Zr2PtSi2 (P4/mbm), (100) surface, 9.5 Å film | PET-OMat-S (machine-learned potential) | surface formation energy: 1.83 J/m²
Pb5Se2Te3 (R-3m), (11-20) surface, 6.7 Å film | PET-MAD-S 1.6 (machine-learned potential) | surface formation energy: 0.48 J/m²
tetragonal HfMoPdTi (No. 99), (110) facet, 6.8-Å-thick slab | PBEsol | surface formation energy: 2.26 J/m²
Sc3RhCo2 (P4/mmm), (101) surface, 5.9 Å film | r²SCAN (remark: doubtful) | surface formation energy: 2.07 J/m²
RhNi2Al3 (P4/mmm), (101) surface, 13.8 Å film | LDA (remark: doubtful: it includes the strain energy of another functional's geometry) | surface formation energy: 2.54 J/m²
monoclinic MgO6Zn5 (No. 12), (100) facet, 12.8-Å-thick slab | HSE06 | surface formation energy: 0.70 J/m²
hexagonal CuNb2Zn3 (No. 194), (10-10) facet, 4.3-Å-thick slab | HSE06 (remark: doubtful: it includes the strain energy of another functional's geometry) | surface formation energy: 1.79 J/m²
monoclinic AlAs5BGa3 (No. 8), (010) facet, 3.9-Å-thick slab | mBEEF (remark: doubtful: it includes the strain energy of another functional's geometry) | surface formation energy: 0.51 J/m²
tetragonal Co3Pd (No. 139), (100) facet, 7.2-Å-thick slab | MACE-MPA-0 (machine-learned potential) | surface formation energy: 2.05 J/m²
rhombohedral AuSb (No. 166), (11-20) facet, 4.1-Å-thick slab | rev-vdW-DF2 (remark: doubtful: it includes the strain energy of another functional's geometry) | surface formation energy: 0.61 J/m²
orthorhombic MgPb2SSe2 (No. 44), (100) facet, 10.2-Å-thick slab | PBEsol | surface formation energy: 0.63 J/m²
monoclinic Al2InP3 (No. 9), (010) facet, 17.8-Å-thick slab | PBEsol | surface formation energy: 0.85 J/m²
V8Co (I4/mmm), (110) surface, 12.3 Å film | r²SCAN+rVV10 | surface formation energy: 3.22 J/m²
trigonal Mo2Zn (No. 164), (10-10) facet, 7.7-Å-thick slab | r²SCAN+D3(BJ) | surface formation energy: 3.52 J/m²
tetragonal LaO4Ta (No. 88), (001) facet, 8.6-Å-thick slab | r²SCAN | surface formation energy: 0.84 J/m²
rutile MgF2 (P42/mnm), (110) surface, 16.4 Å film | PBEsol | surface formation energy: 0.67 J/m²
orthorhombic Pb2S3Sn (No. 71), (001) facet, 18.6-Å-thick slab | PBEsol | surface formation energy: 0.44 J/m²
orthorhombic ordered CdSe0.5Te0.5 (No. 31), (010) facet, 8.9-Å-thick slab | BLYP | surface formation energy: 0.16 J/m²
trigonal AuCo2Cu3Sn6 (No. 149), (11-20) facet, 10.6-Å-thick slab | PBEsol | surface formation energy: 1.11 J/m²
tetragonal Cu3Ir (No. 129), (100) facet, 5.4-Å-thick slab | PBEsol | surface formation energy: 2.21 J/m²
orthorhombic AlPdPt2Ti3Zn2 (No. 38), (010) facet, 6.4-Å-thick slab | HISS (remark: doubtful: it includes the strain energy of another functional's geometry) | surface formation energy: 2.31 J/m²
tetragonal Ga4GeSb2Te (No. 121), (100) facet, 12.1-Å-thick slab | HISS (remark: doubtful: it includes the strain energy of another functional's geometry) | surface formation energy: 0.88 J/m²
tetragonal Mg2Y3 (No. 123), (101) facet, 10.9-Å-thick slab | HSE12s (remark: doubtful: it includes the strain energy of another functional's geometry) | surface formation energy: 1.01 J/m²
hexagonal Ni2Si (No. 189), (10-10) facet, 22.1-Å-thick slab | MACE-MPA-0 (machine-learned potential) | surface formation energy: 2.28 J/m²